{"compound": "LiCdInSe3", "space_group": "Cm", "system": "(010) surface plane, 10.5 Å thick film", "method": "vdW-DF-C09", "electron affinity [eV]": 4.20}
{"compound": "Rb2PdCl3I", "space_group": "Amm2", "system": "(110) surface plane, 8.2 Å thick film", "method": "WC", "calculated band gap [eV]": 1.30}
{"compound": "HgZn3S3Se", "space_group": "P3m1", "system": "substitutional silver impurity at the mercury site (AgHg) (next to 4 S), 12.5% Ag doping", "method": "TM", "remark": "doubtful: the moment doesn't fit the electron count, so bands are partly filled on this k-mesh", "net spin moment of the cell [μB]": 0.556, "largest spin moment on one atom [μB]": 0.082}
{"compound": "Cu2MnSiS4", "space_group": "I-42m", "system": "neutral Si vacancy, 32-atom cell", "method": "r2SCAN", "net spin moment of the cell [μB]": 16, "largest spin moment on one atom [μB]": 4.298}
{"compound": "Na3Ba3AsSb2", "space_group": "P-62m", "system": "(10-10) surface, 14.4 Å film", "method": "r2SCAN", "calculated smallest direct gap [eV]": 0.851}
{"compound": "SnGe7", "space_group": "C2/m", "system": "substitutional bismuth impurity at the tin site (BiSn), 1 in every 4 substituted", "method": "GFN1-xTB (tight binding)", "density of states within about 0.4 eV of the Fermi level [states/eV per atom]": 0.177}
{"compound": "CdPbAs2", "space_group": "I-42d", "system": "neutral Cd vacancy, 32-atom cell, from the pure elements", "method": "r2SCAN", "formation energy [eV]": 2.38}
{"compound": "BaZn2Sb2", "space_group": "P4/nmm", "method": "PET-OMat-S (machine-learned potential)", "formation energy [eV per atom]": -0.46}
{"compound": "SnGe4Te5", "space_group": "Cm", "system": "(010) surface, 6.3 Å film", "method": "rVV10", "electron affinity [eV]": 4.39}
{"compound": "Fr2ScAgCl6", "space_group": "I4/mmm", "system": "substitutional oxygen impurity at the chlorine site (OCl), 1 in every 18 substituted", "method": "r2SCAN", "substitution energy [eV]": 2.07}
{"compound": "2H-tungsten(IV) selenide", "system": "substitutional iridium impurity at the tungsten site (IrW), 1 in every 8 substituted", "method": "PET-OMat-S+D3(BJ) (machine-learned potential)", "substitution energy [eV]": 2.48}
{"compound": "ScCu5", "space_group": "F-43m", "system": "substitutional magnesium impurity at the scandium site (MgSc), 25% Mg doping", "method": "r2SCAN", "density of states within about 0.4 eV of the Fermi level [states/eV per atom]": 0.475}
{"compound": "WAs", "space_group": "I41md", "system": "(110) surface, 7.1 Å film", "method": "r2SCAN", "density of states within about 0.2 eV of the Fermi level [states/eV per atom]": 0.502}
{"compound": "Sn2HgBi2", "space_group": "P-1", "system": "(100) surface plane, 8.8 Å thick film", "method": "LDA", "remark": "doubtful: it includes the strain energy of another functional's geometry", "surface energy [J/m²]": 0.57}
{"compound": "Mg2HgSe3", "space_group": "Cc", "system": "substitutional thallium impurity at the mercury site (TlHg), 1 in every 6 substituted", "method": "r2SCAN", "lattice constant a [Å]": 7.399, "lattice constant b [Å]": 12.82, "lattice constant c [Å]": 7.423, "mean distance from the doped site to its 4 nearest neighbours [Å]": 2.846, "change in volume per atom [%]": 1.298}
{"compound": "MgCdZn2Se4", "space_group": "Cm", "system": "(010) surface plane, 6.2 Å thick film", "method": "HISS", "electron affinity [eV]": 3.37}
{"compound": "Ca8PdAu5", "space_group": "I-4", "system": "neutral gold vacancy defect (VAu) (site 1 of 2), supercell of 28 atoms", "method": "PBEsol", "density of states within about 0.4 eV of the Fermi level [states/eV per atom]": 0.548}
{"compound": "boron nitride", "space_group": "F-43m", "system": "substitutional phosphorus impurity at the nitrogen site (PN), 1 in every 27 substituted", "method": "PBEsol", "substitution energy [eV]": 6.98}
{"compound": "LaCuIrGe2", "space_group": "I-4m2", "method": "SevenNet-0 (machine-learned potential)", "remark": "without LO-TO splitting", "highest zone-center phonon [cm⁻¹]": 201}
{"compound": "rock-salt InAs", "space_group": "Fm-3m", "system": "Ru substituting for In, 1 in 16", "method": "HSE06", "remark": "doubtful: it includes the strain energy of another functional's geometry", "substitution energy [eV]": 0.12}
{"compound": "Zr5C4N", "space_group": "Immm", "system": "neutral nitrogen antisite on the carbon site (NC) (site 1 of 2), 30-site supercell, all Δμ = 0 relative to the elemental phases", "method": "PBEsol", "formation energy [eV]": -2.14}
{"compound": "Ti3Ni4", "space_group": "R-3", "system": "Na substituting for Ni (14-fold site), 1 in 16", "method": "r²SCAN+rVV10", "density of states within about 0.4 eV of the Fermi level [states/eV per atom]": 0.859}
{"compound": "Na2Li2ZrO4", "space_group": "C2/m", "method": "MACE-MPA-0+D3(BJ) (machine-learned potential)", "formation energy [eV per atom]": -2.47}
{"compound": "LaIrCoSi2", "space_group": "I-4m2", "system": "neutral Si-on-Co antisite, 25-atom cell, from the pure elements", "method": "HSE06", "remark": "doubtful: it includes the strain energy of another functional's geometry", "formation energy [eV]": 1.21}
{"compound": "Y2NbIr3", "space_group": "P63/mmc", "system": "substitutional scandium impurity at the niobium site (ScNb), 1 in every 6 substituted", "method": "HSEsol", "density of states within about 0.4 eV of the Fermi level [states/eV per atom]": 0.482}
{"compound": "LaSc2Ga4", "space_group": "Immm", "system": "(100) surface plane, 8.1 Å thick film", "method": "vdW-DF-C09", "density of states within about 0.2 eV of the Fermi level [states/eV per atom]": 0.960}
{"compound": "CrZrTaC3", "space_group": "Imm2", "system": "(010) surface plane, 8.9 Å thick film", "method": "r²SCAN+rVV10", "work function [eV]": 3.99}
{"compound": "SrLa5In6", "space_group": "Immm", "method": "r²SCAN+SOC", "density of states within about 0.4 eV of the Fermi level [states/eV per atom]": 0.649}
{"compound": "Ti2Pd2GaSb", "space_group": "I-42d", "method": "r2SCAN", "remark": "doubtful: it includes the strain energy of another functional's geometry", "formation energy [eV per atom]": -0.66}
{"compound": "titanium orthosilicate", "space_group": "P-421m", "system": "(001) surface plane, 5.7 Å thick film", "method": "MACE-MPA-0+D3(BJ) (machine-learned potential)", "surface energy [J/m²]": 0.96}
{"compound": "TiSiC2", "space_group": "P-4m2", "method": "AM05", "shear modulus (Hill average) [GPa]": 56.28, "Young's modulus (Hill average) [GPa]": 153.6, "elastic constant C11 [GPa]": 358.5, "elastic constant C12 [GPa]": 67.48}
{"compound": "B-type Sc2O3", "space_group": "C2/m", "system": "Au substituting for Sc (site 2 of 3), 1 in 12", "method": "HSE06", "remark": "doubtful: the result may have an error that comes from the set-up or the analysis", "mean distance from the doped site to its 6 nearest neighbours [Å]": 2.267}